Si(111), with one Cl on each top Si atom, after adsorbing 6.9 Cl per nm², 1.15 nm² cell
functional: r2SCAN+rVV10
remark: a rebuilt layer, which a real surface needn't reach; from a provisional projection
mean ICOHP of the intact Si–Si back bonds before modification, for surface Si bonded to 1 Cl of the added atoms: -5.51 eV
average back-bond ICOHP to Si after surface modification (unbroken bonds, surface Si with 1 added Cl): -5.65 eV